First-principles data

Task: estimate the ωB97M-V/C-PCM//B3LYP-D4 result for aqueous-phase scission of the scandium–nitrogen bond in Sc(OH)₂(H₂O)-NHSc(OH)₂(H₂O) (a molecular model for ScN) by HCl (explicit solvation by 3 extra waters, 1 molar etchant in preassociated form, bond from metal to entering group formed first) (remark: this method missed its lab check; includes the metal's uptake of water; the metal may hold too few waters; forms with a further bridge, which can be much lower, were left out).
Answer: Gibbs energy of the first transition state relative to the separated reactants (Sc-Cl forms, 25 °C) -117.3 kJ/mol and Gibbs energy of the product complex relative to the separated reactants (25 °C) -221.3 kJ/mol

Task: estimate the ωB97M-V/SMD//B3LYP-D4 result for H₃O⁺-promoted acid hydrolysis of the Si-Cl bond of the halogen-etched Si model cluster Si(SiH₃)₃-Cl in water (2 extra explicit H2O, [etchant] = 1 M, associative pathway) (remark: this method missed its lab check; no saddle was found, so a constrained structure stands in for it; probably too high, as the hydronium must stay beside the bond).
Answer: Gibbs energy of the first transition state relative to the separated reactants (Si-O forms, 25 °C) 73.6 kJ/mol and Gibbs energy of the second transition state relative to the separated reactants (Si-Cl breaks and H transfer, 25 °C) 83.1 kJ/mol

Q: What does ωB97M-V/SMD//B3LYP-D4 give for Si–O bond cleavage in SiF₃-OSi(OH)₃ (a cluster model of SiO₂) by HF₂⁻ in aqueous solution (4 extra explicit H2O, [etchant] = 1 M, associative pathway) (remark: this method missed its lab check; in ωB97M-V/SMD it lies below a neighboring minimum, so is no barrier from that side)?
A: The Gibbs energy of the first transition state relative to the separated reactants (Si-F forms and H transfer, 25 °C) is 5.8 kJ/mol and the Gibbs energy of the third transition state relative to the separated reactants (H transfer, 25 °C) is -45.0 kJ/mol.

Q: What does ωB97M-V/C-PCM//B3LYP-D4 give for the aqueous cleavage of the Si-N bond of SiF3-N(CH3)2 (a cluster model of SiCN) by F⁻ (3 further explicit waters, etchant at 1 mol/L, associative path) (remark: this method missed its lab check; in ωB97M-V/SMD it lies below a neighboring minimum, so is no barrier from that side)?
A: The Gibbs energy of the first transition state relative to the separated reactants (Si-F forms, 25 °C) is 42.5 kJ/mol, the Gibbs energy of the second transition state relative to the separated reactants (Si-O forms, 25 °C) is 7.0 kJ/mol and the Gibbs energy of the third transition state relative to the separated reactants (3 H transfers, 25 °C) is 6.7 kJ/mol.

Task: estimate the ωB97M-V/SMD//B3LYP-D4 result for Si-Si bond cleavage by aqueous OH⁻ in the Si(OSiH₃)(SiH₃)₂-SiH₃ cluster model of silicon beneath its native oxide (3 extra explicit H2O, [etchant] = 1 M, associative pathway) (remark: this method missed its lab check).
Answer: Gibbs energy of the first transition state relative to the separated reactants (Si-O forms and H transfer, 25 °C) 30.5 kJ/mol and Gibbs energy of the second transition state relative to the separated reactants (Si-Si breaks, 25 °C) 19.8 kJ/mol

Q: What does ωB97M-V/C-PCM//B3LYP-D4 give for Ge–Si bond cleavage in GeH₂F-SiH₃ (a cluster model of SiGe) by HF₂⁻ in aqueous solution (3 extra explicit H2O, [etchant] = 1 M, associative pathway) (remark: this method missed its lab check; no saddle was found, so a constrained structure stands in for it)?
A: The Gibbs energy of the first transition state relative to the separated reactants (Ge-F forms and H transfer, 25 °C) is 35.8 kJ/mol and the Gibbs energy of the second transition state relative to the separated reactants (Ge-Si breaks, 25 °C) is 156.6 kJ/mol.

Task: estimate the ωB97M-V/SMD//B3LYP-D4 result for hydrolysis of the Ge–O bond of Ge(OH)F₂-OSiH₃ (a cluster model of SiGe oxide) in aqueous solution (associative pathway in pure water, 3 extra explicit H2O) (remark: this method missed its lab check; no saddle was found, so a constrained structure stands in for it; in ωB97M-V/SMD it lies below a neighboring minimum, so is no barrier from that side).
Answer: Gibbs energy of the first transition state relative to the separated reactants (Ge-O forms, 25 °C) 17.3 kJ/mol

Task: estimate the r²SCAN-D4/SMD//B3LYP-D4 result for the aqueous oxidation of the Si-Sb bond of SiF3-SbH2 (a cluster model of antimony-doped silicon) by HO2⁻ (with 3 extra water molecules treated explicitly, 1 mol L⁻¹ etchant, oxidation via a multistep mechanism) (remark: this method missed its lab check; no saddle was found, so a constrained structure stands in for it).
Answer: Gibbs energy of the first transition state relative to the separated reactants (Si-O forms, 25 °C) 18.9 kJ/mol

Task: estimate the ωB97M-V/C-PCM//B3LYP-D4 result for the oxidative reaction of the ClO⁻ ion with the Ge–Ge linkage of GeH(OH)₂–GeH₃ (a molecular model of germanium) in aqueous medium (with 3 extra water molecules treated explicitly, 1 mol L⁻¹ etchant, oxidation via a multistep mechanism) (remark: this method missed its lab check; no saddle was found, so a constrained structure stands in for it; in ωB97M-V/SMD it lies below a neighboring minimum, so is no barrier from that side).
Answer: Gibbs energy of the first transition state relative to the separated reactants (Ge-O forms, 25 °C) 26.9 kJ/mol

Q: What does ωB97M-V/C-PCM//B3LYP-D4 give for Si–Ge bond cleavage in SiH₂(OH)-Ge(SiH₃)₃ (a cluster model of SiGe) by HF₂⁻ in aqueous solution (3 extra explicit H2O, [etchant] = 1 M, associative pathway) (remark: this method missed its lab check; no saddle was found, so a constrained structure stands in for it)?
A: The Gibbs energy of the first transition state relative to the separated reactants (Si-F forms, 25 °C) is 40.1 kJ/mol.

Q: What does ωB97M-V/C-PCM//B3LYP-D4 give for the aqueous cleavage of the Si-Br bond of Si(SiH3)3-Br (a cluster model of silicon after a halogen's etch) by HO2⁻ (keeping its O-O bond) (3 extra explicit H2O, [etchant] = 1 M, associative pathway) (remark: this method missed its lab check; no saddle was found, so a constrained structure stands in for it)?
A: The Gibbs energy of the first transition state relative to the separated reactants (Si-O forms, 25 °C) is 23.8 kJ/mol and the Gibbs energy of the second transition state relative to the separated reactants (Si-Br breaks, 25 °C) is -80.7 kJ/mol.

Q: What does r²SCAN-D4/SMD//B3LYP-D4 give for Ge–Ge bond rupture on HF₂⁻ attack in aqueous medium (germanium represented by the cluster GeH₂(GeH₃)–GeH₃) (direct mechanism with no adduct intermediate, 6 additional explicit waters, etchant concentration 1 mol/L) (remark: this method missed its lab check; no saddle was found, so a constrained structure stands in for it)?
A: The Gibbs energy of the first transition state relative to the separated reactants (Ge-F forms, Ge-Ge breaks and 2 H transfers, 25 °C) is 153.9 kJ/mol.